Compound & Symmetry & Case & Method & Surface energy σ [J/m2] & experimental value \\
\hline
V & Pm-3n & (211) surface & r2SCAN+rVV10 & 3.02 & V (bcc, Im-3m): mean surface energy = 2.5 J/m² \\